First-principles data

With r2SCAN, we obtain for GaIrS (Pmn21) a strongest IR peak position of 268 cm-1, an IR intensity of the most intense mode of 155 km/mol, a sum of IR intensities of 672 km/mol and a highest infrared-active longitudinal optical mode frequency of 419 cm-1.

Calculations on Na6Pb3P4S16 (R3m) with r2SCAN yield a strongest IR peak position of 522 cm-1, an IR intensity of the most intense mode of 3109 km/mol, a sum of IR intensities of 10352 km/mol and a highest infrared-active longitudinal optical mode frequency of 568 cm-1.

With r2SCAN+rVV10 and r2SCAN, we obtain for MgCdGe$_{2}$As$_{4}$ (I-4) a strongest IR peak position of 299 cm-1, an IR intensity of the most intense mode of 706 km/mol, a sum of IR intensities of 1555 km/mol and a highest infrared-active longitudinal optical mode frequency of 314 cm-1.

With r2SCAN+rVV10 and PBEsol+U, we obtain for Cs$_{2}$MnP$_{2}$Se$_{6}$ (P2$_{1}$/c) a strongest IR peak position of 471 cm-1, an IR intensity of the most intense mode of 631 km/mol, a sum of IR intensities of 1731 km/mol and a highest infrared-active longitudinal optical mode frequency of 491 cm-1.

Calculations on Ti$_{2}$FePtSb$_{2}$ (I-42d) with r2SCAN yield a strongest IR peak position of 282 cm-1, an IR intensity of the most intense mode of 1460 km/mol, a sum of IR intensities of 4521 km/mol and a highest infrared-active longitudinal optical mode frequency of 326 cm-1.

With r2SCAN+rVV10 and r2SCAN, we obtain for Ba$_{2}$Zr$_{3}$S$_{8}$ (C2/m) a strongest IR peak position of 136 cm-1, an IR intensity of the most intense mode of 1449 km/mol, a sum of IR intensities of 8862 km/mol and a highest infrared-active longitudinal optical mode frequency of 374 cm-1.

Calculations on V$_{2}$O$_{5}$ (Cmcm) with r2SCAN+rVV10 and r2SCAN yield a strongest IR peak position of 522 cm-1, an IR intensity of the most intense mode of 3879 km/mol, a sum of IR intensities of 9690 km/mol and a highest infrared-active longitudinal optical mode frequency of 1123 cm-1.

With r2SCAN+rVV10 and r2SCAN, we obtain for Cs$_{2}$SnSe$_{3}$ (C2/m) a strongest IR peak position of 227 cm-1, an IR intensity of the most intense mode of 144 km/mol, a sum of IR intensities of 590 km/mol and a highest infrared-active longitudinal optical mode frequency of 283 cm-1.

Calculations on Ba$_{3}$SrNb$_{2}$O$_{9}$ (P6$_{3}$/m) with r2SCAN yield a strongest IR peak position of 640 cm-1, an IR intensity of the most intense mode of 4950 km/mol, a sum of IR intensities of 13265 km/mol and a highest infrared-active longitudinal optical mode frequency of 786 cm-1.

Calculations on BaAg$_{2}$GeSeS$_{3}$ (Cm) with r2SCAN+rVV10 and r2SCAN yield a strongest IR peak position of 391 cm-1, an IR intensity of the most intense mode of 353 km/mol, a sum of IR intensities of 1869 km/mol and a highest infrared-active longitudinal optical mode frequency of 410 cm-1.

Calculations on ZnO (P6$_{3}$mc) with r2SCAN yield a strongest IR peak position of 394 cm-1, an IR intensity of the most intense mode of 668 km/mol, a sum of IR intensities of 1012 km/mol and a highest infrared-active longitudinal optical mode frequency of 563 cm-1. As measured, ZnO (wurtzite, P63mc) has a zone-centre LO phonon of 574 cm⁻¹ (A1, bulk sample, Raman spectroscopy).

With r2SCAN, we obtain for Na$_{2}$PdF$_{4}$ (P2$_{1}$/c) a strongest IR peak position of 493 cm-1, an IR intensity of the most intense mode of 304 km/mol, a sum of IR intensities of 1093 km/mol and a highest infrared-active longitudinal optical mode frequency of 575 cm-1.

Calculations on Ca$_{3}$MoO$_{6}$ (R-3) with r2SCAN yield a strongest IR peak position of 374 cm-1, an IR intensity of the most intense mode of 2881 km/mol, a sum of IR intensities of 10935 km/mol and a highest infrared-active longitudinal optical mode frequency of 731 cm-1.

Calculations on Sr$_{2}$Bi$_{2}$O$_{2}$S$_{3}$ (C2/m) with r2SCAN yield a strongest IR peak position of 102 cm-1, an IR intensity of the most intense mode of 1547 km/mol, a sum of IR intensities of 6686 km/mol and a highest infrared-active longitudinal optical mode frequency of 599 cm-1.